r2SCAN+rVV10 run on Tl2CaPbI6 (R3) finished: mean atoms-in-molecules (AIM) basin volume for Tl = 35.1 Å^3, mean atoms-in-molecules (AIM) basin volume for Ca = 14.7 Å^3, mean atoms-in-molecules (AIM) basin volume for Pb = 26.6 Å^3, mean atoms-in-molecules (AIM) basin volume for I = 53.0 Å^3